Simulation summary

Q: What does r²SCAN, from the optical spectrum give for CaLaLi5Te2 (No. 129)?
A: The intraband plasma energy ħω_p is 2.34 eV.

Task: estimate the HSE06 result for AlTe6Y3 (No. 36).
Answer: calculated electronic band gap 1.71 eV

Q: What does r2SCAN give for Na3(CN2)(N3) (Cm)?
A: The theoretical density is 2.03 g cm⁻³ and the atomization energy per atom is 4.16 eV per atom.

Task: estimate the HSE06 result for FeSSe (No. 198).
Answer: calculated direct band gap 1.78 eV

Q: What does HSE06 give for CdNa4P2 (No. 31)?
A: The calculated direct band gap is 0.66 eV.

Task: estimate the r2SCAN result for Mo3Re2Si3 (No. 87).
Answer: theoretical density 11.13 g cm⁻³, energy relative to the most stable decomposition products 63 meV per atom, atomization energy per atom 6.03 eV per atom and total density of states (TDOS) at EF 0.81 per eV per atom

Q: What does r2SCAN give for F2Ti (No. 194)?
A: The calculated Kane energy at the minimum direct band gap is 1.00 eV and the calculated blueshift of the optical absorption onset from the electronic band gap is 0.03 eV.

Task: estimate the r2SCAN result for Ga4In2O9 (No. 165).
Answer: heat of formation -1.95 eV per atom

Task: estimate the r2SCAN result for S3SrTa (No. 62).
Answer: heat of formation -1.64 eV per atom

Q: What does r²SCAN+U give for the (100) Ni3O8Zn2 surface (No. 12) (no spin)?
A: The ionization potential (IP) is 6.90 eV.

Q: What does DD-RSH-CAM give for AlCaMgPSi (No. 156)?
A: The calculated electronic band gap is 0.91 eV.

Q: What does HSE06 give for galena (PbS) (No. 225)?
A: The magnetization M is 0.00 μ_B/atom.

Task: estimate the PBEsol result for Zr5MoN (Fd-3m).
Answer: mean atomic volume 18.0 Å³/atom

Q: What does r²SCAN+rVV10 give for the (110) Cl5Ga3O surface (No. 2)?
A: The surface energy γ is 0.15 J/m2.

Task: estimate the r2SCAN result for CaNb2O6Sr (No. 31).
Answer: energy width ΔE of the transparent range above the lowest plasmon resonance 2.71 eV, hyperbolic bandwidth 0.00 eV, C* (CIE L*C*h) 65, L* 46, CIE a* 53 and CIE 1976 colour parameter b* 37

Q: What does r²SCAN+rVV10 give for AgSn2SbTe2Se2 (Cmmm)?
A: The theoretical density is 6.63 g cm⁻³, the energy relative to the most stable decomposition products is 51 meV per atom, the atomization energy per atom is 3.16 eV per atom and the total density of states (TDOS) at EF is 0.11 per eV per atom.